First-principles data

Within r2SCAN, the Y-Sc-In compound Y₂ScIn₂ (Immm, orthorhombic) is found to have a real part of the dielectric function at 633 nm of -2.8 and an ε_2 at 633 nm of 13.
the Sr-Cu-Sn compound SrCu₆Sn₆ (Immm, orthorhombic) was studied in r2SCAN, where its real part of the dielectric function at 633 nm equals -14 and its ε_2 at 633 nm equals 28.
the Hf-Cu-Ga-Al compound HfCuGaAl (Pmmm, orthorhombic) was studied in r2SCAN, where its real part of the dielectric function at 633 nm equals 4.3 and its ε_2 at 633 nm equals 18.
Within r2SCAN, the Rh-Ir-Pt compound Rh₃IrPt₄ (C2/m, monoclinic) is found to have a real part of the dielectric function at 633 nm of -34 and an ε_2 at 633 nm of 26.
the platinum indium germanide Pt₂InGe₂ (C2/m, monoclinic) was studied in r2SCAN, where its real part of the dielectric function at 633 nm equals 7.1 and its ε_2 at 633 nm equals 25.
the Ba-Ir-Cu-Al compound BaIrCuAl₅ (Imm2, orthorhombic) was studied in r2SCAN, where its real part of the dielectric function at 633 nm equals -6.7 and its ε_2 at 633 nm equals 19.
Within r2SCAN, the Mn-Co compound MnCo₂ (Cmcm, orthorhombic) is found to have a real part of the dielectric function at 633 nm of 1.2 and an ε_2 at 633 nm of 21.
Within r2SCAN+rVV10, Bi₂La₄SbTe (P2/m, monoclinic) is found to have a real part of the dielectric function at 633 nm of 10 and an ε_2 at 633 nm of 9.4.
CaPdPtGa2 (I-4m2) was studied in r2SCAN, where its real part of the dielectric function at 633 nm equals -12 and its ε_2 at 633 nm equals 13.
the Y-Ir-In compound Y₃Ir₈In (R3m, rhombohedral) was studied in r2SCAN, where its real part of the dielectric function at 633 nm equals -13 and its ε_2 at 633 nm equals 42.
the lanthanum rhodium selenide La₅RhSe₄ (I4/mmm, tetragonal) was studied in r2SCAN+rVV10, where its real part of the dielectric function at 633 nm equals 1.2 and its ε_2 at 633 nm equals 4.1.
Within r2SCAN, the calcium platinum indium germanide CaPt₂InGe (P4/nmm, tetragonal) is found to have a real part of the dielectric function at 633 nm of -10 and an ε_2 at 633 nm of 13.
NbNi2B2 (Cmc21) was studied in r2SCAN, where its real part of the dielectric function at 633 nm equals 0.12 and its ε_2 at 633 nm equals 23.
ordered Mg₀.₅Zn₀.₅Ag₃ (P6̄m2, hexagonal) was studied in r2SCAN, where its real part of the dielectric function at 633 nm equals -22 and its ε_2 at 633 nm equals 4.3.
Within r2SCAN, the Pd-Zr-Sn compound Pd₂ZrSn (P6₃/mmc, hexagonal) is found to have a real part of the dielectric function at 633 nm of 12 and an ε_2 at 633 nm of 13.
the zinc gallium antimonide ZnGaSb₂ (I4̄2d, tetragonal) was studied in r2SCAN+rVV10, where its real part of the dielectric function at 633 nm equals 2.0 and its ε_2 at 633 nm equals 2.3.
the Sr-Ag-Zn-Sn compound SrAgZnSn₂ (I4̄m2, tetragonal) was studied in r2SCAN, where its real part of the dielectric function at 633 nm equals 3.1 and its ε_2 at 633 nm equals 17.
the Mg-Rh-Sn compound Mg₆Rh₅Sn (Immm, orthorhombic) was studied in r2SCAN, where its real part of the dielectric function at 633 nm equals -12 and its ε_2 at 633 nm equals 17.
the Mg-Pt compound Mg₂Pt (Pnma, orthorhombic) was studied in r2SCAN, where its real part of the dielectric function at 633 nm equals -17 and its ε_2 at 633 nm equals 15.
Pt₄Ca₂Ge₃As (P4̄m2, tetragonal) was studied in r2SCAN, where its real part of the dielectric function at 633 nm equals -8.9 and its ε_2 at 633 nm equals 13.
Within r2SCAN+rVV10, In₂La₆NF (Fm3̄m, cubic) is found to have a real part of the dielectric function at 633 nm of -8.7 and an ε_2 at 633 nm of 20.
Within r2SCAN, the lanthanum zirconium rhodium germanide La₂ZrRh₄Ge₃ (P4̄m2, tetragonal) is found to have a real part of the dielectric function at 633 nm of 7.2 and an ε_2 at 633 nm of 17.
Within r2SCAN, YPt4Au8 (I4/mmm) is found to have a real part of the dielectric function at 633 nm of -3.4 and an ε_2 at 633 nm of 20.
the Sr-Pt-Ag-Sn compound Sr₂Pt₄AgSn₃ (P4̄m2, tetragonal) was studied in r2SCAN, where its real part of the dielectric function at 633 nm equals -5.2 and its ε_2 at 633 nm equals 9.7.
Ag2SeS (Cm) was studied in r2SCAN, where its real part of the dielectric function at 633 nm equals -7.7 and its ε_2 at 633 nm equals 11.
Within r2SCAN, gadolinium monosilicide (GdSi) (Pnma, orthorhombic) is found to have a real part of the dielectric function at 633 nm of 6.0 and an ε_2 at 633 nm of 14.
Within r2SCAN+rVV10, the yttrium nitride Y₄N₃ (R3̄m, rhombohedral) is found to have a real part of the dielectric function at 633 nm of -0.98 and an ε_2 at 633 nm of 3.8.
the Sr-Cu-Al compound Sr₂CuAl₂ (Immm, orthorhombic) was studied in r2SCAN, where its real part of the dielectric function at 633 nm equals -3.6 and its ε_2 at 633 nm equals 11.
Within r2SCAN, ScMgNiPt (F-43m) is found to have a real part of the dielectric function at 633 nm of -5.8 and an ε_2 at 633 nm of 8.7.
the Sr-Ca-Au-Zn compound SrCaAuZn (Amm2, orthorhombic) was studied in r2SCAN, where its real part of the dielectric function at 633 nm equals -9.7 and its ε_2 at 633 nm equals 7.3.
the La-Mg-Ru compound La₂MgRu₂ (C2/c, monoclinic) was studied in r2SCAN, where its real part of the dielectric function at 633 nm equals 5.0 and its ε_2 at 633 nm equals 23.
Zr₂CN (R3̄m, rhombohedral) was studied in r2SCAN, where its real part of the dielectric function at 633 nm equals -1.5 and its ε_2 at 633 nm equals 3.4.